Calculated properties

Q: What does DFT (r2SCAN) give for the (100) surface of Pd8Au [I4/mmm] (4.1 Å film)?
A: The mean distance to the nearest neighbour is 2.663 Å, the distance between the film's outermost nuclei is 2.635 Å and the shortest distance between two atoms is 2.607 Å.

Q: What does PBEsol+DMFT give for K₂Li₂RhO₄ [C2/m, #12]?
A: The largest lasting moment of a d shell in the paramagnet is 0.750 μB and the largest instantaneous moment of a d shell is 1.414 μB.